Computed values

* HgCd3S4 (space group P-43m): PBEsol, with HSE06's band energies percentage of n-type resistivity due to acoustic-phonon scattering, rounded to the nearest 5% 5 %, electron transport lifetime τtr 45 fs, electron mobility μe along the most favorable axis, from full electron–phonon matrix elements 510 cm²/(V s), magnitude of the thermoelectric power α for electron doping of 10¹⁸ cm⁻³ within that model 220 μV K⁻¹, n-type density-of-states effective mass from HSE06 bands 0.15 m₀, electron mobility weighted by the density-of-states effective mass to the power 3/2 29 cm²/(V s)